First-principles data

[RPBE//rev-vdW-DF2] elementary step CH3CH2I* → CH3CHI* + H* on EtCp-covered Ir(111) (1.9 EtCp nm⁻²), in-plane cell area 1.61 nm² (remark: a reactant or product has no intact minimum): transition-state energy relative to the adsorbed reactant = 1.70 eV
[rev-vdW-DF2] the reaction MoCp(CO)2(NO)* → MoCp(CO)2* + NO* on Mo(321) precovered with 10.8 H per nm², 1.67 nm² cell (remark: this method missed its lab check on clean surfaces' barriers; an adsorbed state may be short-lived; a lower path, on which other bonds change too, may exist): transition-state energy relative to the adsorbed reactant = 0.85 eV
[optB88-vdW//rev-vdW-DF2] reaction Mo((CH3)3CN)2(N(CH3)2)2* → Mo((CH3)3CN)2(CH3NCH2)(N(CH3)2)* + H* on Si-terminated tetragonal MoSi2(112) precovered with 4.8 Cl per nm², in-plane cell area 1.65 nm² (remark: the same calculation in rev-vdW-DF2 missed its lab check on clean surfaces' barriers; the surface itself rearranges; the layer rearranges into a higher form than its reference, and a lower one may exist): transition-state energy relative to the adsorbed reactant = 1.51 eV
[optB88-vdW//rev-vdW-DF2] reaction Ru(acac)2(CO)2* → Ru(CH3C(O)CHC(CH2)O)(acac)(CO)2* + H* on Ru(0001) predosed with 7.5 O per nm², 1.59 nm² cell, acac: acetylacetonate (remark: the same calculation in rev-vdW-DF2 missed its lab check on clean surfaces' barriers): transition-state energy relative to the adsorbed reactant = 0.19 eV, change in apparent activation energy relative to the clean surface, both measured from the gas phase = 0.93 eV
[rev-vdW-DF2] the reaction CH3CH2OH* → CH2CH2OH* + H* on Rh(111) precovered with 1.3 hfac per nm², 1.57 nm² cell, hfac: hexafluoroacetylacetonate (remark: this method missed its lab check on clean surfaces' barriers): transition-state energy relative to the adsorbed reactant = 0.67 eV, activation energy of the reverse reaction from the separately adsorbed products = 0.58 eV
[RPBE//rev-vdW-DF2] elementary step Si3H8* → SiH3SiH2SiH2* + H* on the Si-terminated (210) surface of HfSi (cell with b < c < a) (remark: an adsorbate has partly split): transition-state energy relative to the adsorbed reactant = 0.27 eV
[optB88-vdW//rev-vdW-DF2] reaction IrCl(CO)3* → IrCl(CO)2* + CO* on Si-terminated IrSi(011) (axes b < a < c) precovered with 7.6 CH3 per nm², in-plane cell area 1.57 nm² (remark: the same calculation in rev-vdW-DF2 missed its lab check on clean surfaces' barriers; an adsorbed state may be short-lived; the layer rearranges into a higher form than its reference, and a lower one may exist): transition-state energy relative to the adsorbed reactant = 1.12 eV
[optB88-vdW//rev-vdW-DF2] the reaction Co(acac)2* → Co(CH3C(O)CHC(CH2)O)(acac)* + H* on Si-terminated CoSi2(111) precovered with 4.7 I per nm², 1.49 nm² cell, acac: acetylacetonate (remark: the same calculation in rev-vdW-DF2 missed its lab check on clean surfaces' barriers; the layer rearranges into a higher form than its reference, and a lower one may exist): transition-state energy relative to the adsorbed reactant = 0.76 eV, transition-state energy referenced to the vapor-phase reactant = -0.42 eV
[r2SCAN+rVV10//rev-vdW-DF2] reaction HfH(NH2)(Cp)* → HfH(NH2)* + (Cp)* on Hf/N-terminated HfN(100) (remark: the same calculation in rev-vdW-DF2 missed its lab check; a much lower path may exist; DFT didn't follow the whole path): transition-state energy relative to the adsorbed reactant = 1.57 eV
[optB88-vdW//rev-vdW-DF2] the reaction cyclo[C(CHCH)CHCHCHCH]* → cyclo[C(CHC)CHCHCHCH]* + H* on Al-terminated Ni2Al3(10-11) (remark: the same calculation in rev-vdW-DF2 missed its lab check): transition-state energy relative to the adsorbed reactant = 0.94 eV
[r2SCAN+rVV10//rev-vdW-DF2] reaction Ti(N(CH3)2)4* → Ti(CH3NCH2)(N(CH3)2)3* + H* on Si-terminated C54-TiSi2(111) precovered with 8.8 Si per nm², in-plane cell area 1.82 nm² (remark: the same calculation in rev-vdW-DF2 missed its lab check on clean surfaces' barriers; the search may have missed a lower arrangement of the layer): transition-state energy relative to the adsorbed reactant = 1.18 eV, transition-state energy referenced to the vapor-phase reactant = -0.71 eV
[optB88-vdW//rev-vdW-DF2] reaction Ru(dmbd)(CO)* → Ru(dmbd)* + CO* on Al/Ru-terminated RuAl(110), dmbd: 2,3-dimethylbutadiene (remark: the same calculation in rev-vdW-DF2 missed its lab check): transition-state energy relative to the adsorbed reactant = 0.25 eV